DFT results

[HSE06-D3(BJ)//r2SCAN+rVV10 with a ωB97M-V cluster correction] α-SiO2 (cristobalite) (101) with 4.9 surface Si-CH3 moieties per nm², etch step (*O)3Si(CH3) + HF(g) + HF(g) → (*O)2SiF(CH3) + *OH + HF(g) (HF breaking the Si-O back bond, with a second HF as the proton's relay), lateral cell size: 1.63 nm² (remark: r2SCAN+rVV10 missed its lab check on barriers; a higher saddle may lie on the way; the saddle covers only a later part of the step): activation barrier (from the adsorbed state) = 1.32 eV, transition-state energy (relative to the separated reactants) = 0.49 eV
[r2SCAN+rVV10] H/Ge(100)-(2×1) with H-Ge-Ge-H dimers, etch step (*Ge)2(*GeH)GeH + NF2(g) → (*Ge)2(*GeH)Ge• + NHF2(g) (NF2• taking H), lateral cell size: 1.28 nm² (remark: this method missed its lab check on barriers; semilocal DFT tends to lower or remove radicals' barriers): activation barrier (from the adsorbed state) = 0.27 eV, transition-state energy (relative to the separated reactants) = 0.11 eV, reverse barrier (from the adsorbed products) = 0.47 eV, overall barrier (largest rise from any state to a later one, desorption included) = 0.28 eV